crystal  symmetry  case  theory  remark  E_form [eV]
Y4PtAl3  Pmm2  neutral Y vacancy (next to 6 Al and 1 Pt), 32-atom cell, from the pure elements  r2SCAN  -  2.82
ordered Ga₀.₅Al₀.₅Te₀.₃₇₅Se₀.₆₂₅  P3m1  neutral selenium vacancy defect (site 3 of 5), 48-atom cell, from the pure elements  rVV10  -  3.61
alpha2-Ti₃Al  -  neutral nitrogen interstitial, 24-atom cell, Al-rich  r2SCAN  -  -4.05
Cd₂Hg₂Zn₃Te₇  Cm  neutral tellurium vacancy defect (site 5 of 7), 42-atom cell, from the pure elements  PET-MAD-S 1.6 (machine-learned potential)  -  1.88
Sc₂NiZn₃  R3̄m  neutral antisite scandium on the zinc sublattice, 24-atom cell, from the pure elements  TM  doubtful: it includes the strain energy of another functional's geometry  0.83
Hf5Pt3  I4/mcm  neutral Hf vacancy (15-fold site), 32-atom cell, Hf-rich  r2SCAN+SOC  doubtful: it includes the strain energy of another functional's geometry  2.81
ordered Mg₀.₂₅Hg₀.₇₅Se₀.₅Te₀.₅  Cmm2  neutral mercury self-interstitial, 32-atom cell, from the pure elements  MS-PBEl  doubtful  1.24
Pd₅Sn  R32  neutral antisite tin on the palladium sublattice (next to 10 Pd and 2 Sn), 24-atom cell, Sn-rich  HSE06  doubtful: it includes the strain energy of another functional's geometry  -1.79
TiMnTe₄  P3̄m1  neutral antisite titanium on the tellurium sublattice (next to 3 Mn), 24-atom cell, from the pure elements  mBEEF  doubtful: it includes the strain energy of another functional's geometry  0.78
Y₃CoAlS₇  P6₃  neutral antisite aluminum on the yttrium sublattice, 24-atom cell, from the pure elements  PBEsol  -  3.77
CsCdZn₃As₃  Pmm2  neutral arsenic vacancy defect (next to 2 Cd and 2 Zn), 32-atom cell, from the pure elements  HSE06  -  1.79
HfZrAuAg  P4mm  neutral antisite gold on the zirconium sublattice, 32-atom cell, from the pure elements  SevenNet-0 (machine-learned potential)  -  0.42
Mo₆PtGa  Pm3̄  neutral antisite gallium on the molybdenum sublattice, 32-atom cell, from the pure elements  optB88-vdW  doubtful: it includes the strain energy of another functional's geometry  0.79
NbTi₂Si₂C₅  P3m1  neutral niobium self-interstitial, 30-atom cell, from the pure elements  r2SCAN  doubtful: the cells may differ in a second way, such as a distortion that only some of them made, so their differences needn't come from the stated change  -0.52
Ca₂NiSn₂  C2/m  neutral antisite nickel on the tin sublattice (9-fold site), 30-atom cell, from the pure elements  MS0  doubtful: it includes the strain energy of another functional's geometry  1.85
Ba6GaSb2  P31m  neutral Ga interstitial, 27-atom cell, from the pure elements  PBEsol  -  -0.39
Ag3Zn3In  P63/m  neutral Zn-on-Ag antisite, 28-atom cell, from the pure elements  r2SCAN  -  0.24
ScHf₂Pt₂  P4/mbm  neutral antisite hafnium on the scandium sublattice, 30-atom cell, from the pure elements  r2SCAN  -  0.32
Sc6Al2N  Fm-3m  neutral H interstitial, 36-atom cell, from the pure elements  LAK  doubtful: it includes the strain energy of another functional's geometry  -0.60
In₆Se₃S₂  C2/m  neutral sulfur vacancy defect, 33-atom cell, from the pure elements  PBEsol  -  1.51
Ca3Pd2Ag  P4/mmm  neutral Ca vacancy (13-fold site), 24-atom cell, from the pure elements  HSE06  doubtful: it includes the strain energy of another functional's geometry  1.87
Fe₅Ni₆Si  C2/m  neutral nickel vacancy defect (next to 6 Fe, 4 Ni and 2 Si), 24-atom cell, from the pure elements  PET-OMat-S (machine-learned potential)  -  1.72
La₂Pt₃InGe₄  P4̄m2  neutral germanium vacancy defect (site 1 of 3), 30-atom cell, from the pure elements  SG4  doubtful: it includes the strain energy of another functional's geometry  2.16
ordered In₀.₅Al₀.₅P₀.₅As₀.₅  Pmm2  neutral antisite arsenic on the indium sublattice (next to 2 As and 2 P), 32-atom cell, from the pure elements  PBEsol  -  1.75
PdSnS  P2₁3  neutral antisite sulfur on the palladium sublattice, 24-atom cell, from the pure elements  HSE06  doubtful: it includes the strain energy of another functional's geometry  1.31
GaAl4P2As3  R3m  neutral P-on-As antisite (site 2 of 3), 70-atom cell, from the pure elements  r2SCAN  -  -0.24
AgCuPS₄  I4̄  neutral silver vacancy defect, 35-atom cell, from the pure elements  SevenNet-l3i5 (machine-learned potential)  doubtful: it relaxed to a cell whose proportions differ from the given one's by over 8%  0.99
ScPd₉Ag₂  P4/mmm  neutral antisite silver on the palladium sublattice (site 1 of 4), 24-atom cell, from the pure elements  PET-OMat-S (machine-learned potential)  -  0.47
ordered Sn₀.₂₅Si₀.₇₅  P4̄m2  neutral tin self-interstitial, 32-atom cell, Si-rich  rSCAN  doubtful: it includes the strain energy of another functional's geometry  3.56
Ag₂RuBr₆  -  neutral ruthenium vacancy defect in a sheet, 36-atom cell, from the pure elements  PET-OMat-S (machine-learned potential)  -  2.08
Hg₂Zn₅S₆Se  P1  neutral mercury vacancy defect (next to 4 S), 28-atom cell, from the pure elements  TM  doubtful: it includes the strain energy of another functional's geometry  2.36
In4Al3As4Sb3  Imm2  neutral As vacancy (site 4 of 4), 28-atom cell, from the pure elements  PBEsol+D3  doubtful: it includes the strain energy of another functional's geometry  2.63